Simulation summary

| Crystal | Space group | Case | Method | Remark | Work function [eV] |
|---|---|---|---|---|---|
| SnTiSSe<sub>3</sub> | #8 | freestanding sheet, 1-layer slab | HSE06+D3(BJ) | doubtful | 6.03 |
| Mg2La3In | P4/mmm | (101) surface, 14.8 Å film | optB86b-vdW | - | 3.08 |
| Ag<sub>3</sub>Te<sub>2</sub>(001) surface | #113 | slab thickness = 5.1 Å | DFT (PBEsol) | - | 4.99 |
| CoFe<sub>2</sub>Ge(110) surface | #216 | slab thickness = 4.0 Å | DFT (PBEsol) | - | 4.69 |